Crystal & Case & Functional & Remark & Result \\
\hline
MgZnO$_{2}$(Pmc21):W_Mg 6.25%, 1.3×10²¹ cm⁻³ & ordered alloy host, neutral dopants in a periodic supercell, lattice fixed at undoped r2SCAN values, C$_{s}$ site, without spin-orbit coupling & r2SCAN meta-GGA & not checked against measurements; another form is close in energy, and other methods may prefer it & calculated band-centre energy of the second-lowest majority-spin gap-state band, referenced to the VBM 2.65 eV; calculated onset of the second-lowest majority-spin impurity band in the band gap above the VBM 2.65 eV; calculated second-lowest majority-spin in-gap impurity band, top above E$_{VBM}$ 2.66 eV; fractional occupancy of the second-lowest impurity band in the band gap, majority spin 100 %; fraction of the second-lowest majority-spin impurity band in the gap localized on W 69 %; proportion of the second-lowest in-gap impurity band localised on the neighbours of W (majority spin) 22 % \\
InAlP$_{2}$:C (P-4m2, [C] = 6.8×10²⁰ cm⁻³, 6.25% of Al sites) & ordered alloy host, neutral dopants in a periodic supercell, lattice fixed at undoped r2SCAN values, C$_{s}$ site, without spin-orbit coupling & LAK on r2SCAN geometries & not checked against measurements; another form is close in energy, and other methods may prefer it & calculated band-centre energy of the second-lowest majority-spin gap-state band, referenced to the VBM 2.03 eV; calculated onset of the second-lowest majority-spin impurity band in the band gap above the VBM 1.85 eV; calculated second-lowest majority-spin in-gap impurity band, top above E$_{VBM}$ 2.16 eV; fractional occupancy of the second-lowest impurity band in the band gap, majority spin 0.0 %; fraction of the second-lowest majority-spin impurity band in the gap localized on C 13 %; proportion of the second-lowest in-gap impurity band localised on the neighbours of C (majority spin) 30 % \\
3C-SiC:Cd (F-43m, [Cd] = 1.5×10²¹ cm⁻³, 3.12% of C sites) & periodically repeated neutral dopants, lattice constants fixed at the undoped r2SCAN values, no SOC & HSE06 on r2SCAN geometries & not checked against measurements & calculated band-centre energy of the second-lowest majority-spin gap-state band, referenced to the VBM 2.17 eV; calculated onset of the second-lowest majority-spin impurity band in the band gap above the VBM 1.98 eV; calculated second-lowest majority-spin in-gap impurity band, top above E$_{VBM}$ 2.36 eV; fractional occupancy of the second-lowest impurity band in the band gap, majority spin 100 %; fraction of the second-lowest majority-spin impurity band in the gap localized on Cd 28 %; proportion of the second-lowest in-gap impurity band localised on the neighbours of Cd (majority spin) 28 % \\